[r²SCAN+D3(BJ)] 1T-vanadium(IV) selenide, Te_Se center, on 1 of 18 sublattice sites (remark: doubtful: it includes the strain energy of another functional's geometry): ΔE_sub = 0.7 eV
[r2SCAN] Ga7AlP8 [Cm], V_P× center (site 4 of 8), supercell size: 32 atoms: mean outward relaxation of the nearest neighbours around the defect = -0.151 Å, maximum host-atom displacement Δr_max = 0.366 Å
[PBEsol] ScPt2Sn [P63/mmc], Pt_i× center, supercell size: 32 atoms: density of states within about 0.4 eV of the Fermi energy = 0.418 states/eV per atom
[r²SCAN+SOC] Mo3Si4 [I4/mmm], V_Si× center (10-fold site), supercell size: 35 atoms: density of states within about 0.4 eV of the Fermi energy = 0.311 states/eV per atom